Calculations on intermetallic RhAu2Zn in P4/mmm with r²SCAN yield a N(EF) of 0.51 per eV per atom.
Calculations on Hf3Fe2Ru in P4/mmm with r²SCAN yield a N(EF) of 0.23 per eV per atom.
With r²SCAN, we obtain for intermetallic CaIr2In9 in P6/mmm a N(EF) of 0.29 per eV per atom.
Calculations on DyH2 (dysprosium dihydride) in Fm-3m with r²SCAN yield a N(EF) of 0.21 per eV per atom.
Calculations on Sr3Y4Te8 in C2/m with r2SCAN+rVV10 yield a N(EF) of 0.30 per eV per atom.
With r²SCAN, we obtain for vanadium gold indium carbide (V4AuInC2) in P-6m2 a N(EF) of 0.57 per eV per atom.
Calculations on palladium tin antimonide (PdSnSb) in F-43m with r²SCAN yield a N(EF) of 0.56 per eV per atom.
Calculations on yttrium palladium silicide (Y3Pd5Si) in Imma with r²SCAN yield a N(EF) of 0.43 per eV per atom.